First-principles data

We ran RPBE+D4 on B diffusion along the coincidence interface of Rh(111) with two sheets of graphene (graphene strained by -1.6% and -1.6% to fit a 13:16 surface-cell match at 13.9° rotation) (remark: the same calculation in r2SCAN missed its lab check; an idealized interface; its electronic state is unsure; its dispersion energy is unsure) and found that its energy difference between substitutional B and the most stable state of B there is 1.50 eV and its E(B_i) − E(most stable B state there) is 0.00 eV.
We ran PBEsol on B diffusion along the Σ5 twist grain boundary on the (001) plane of fcc Rh (remark: the same calculation in r2SCAN missed its lab check) and found that its energy difference between substitutional B and the most stable state of B there is 1.22 eV.
When B diffusion along the coherent interface of W(001) with TiN(001) (coincidence-site match of 1:1 surface cells, θ = 0°, TiN strain 5.9%, 5.9%) is calculated with RPBE (remark: the same calculation in r2SCAN missed its lab check; an idealized interface), the energy difference between substitutional B and the most stable state of B there is 1.77 eV and the E(B_i) − E(most stable B state there) is 0.00 eV.
When B diffusion along the Σ11 (332)[1-10] symmetric tilt grain boundary in bcc W is calculated with r2SCAN (remark: this method missed its lab check), the energy difference between substitutional B and the most stable state of B there is 1.03 eV and the E(B_i) − E(most stable B state there) is 0.00 eV.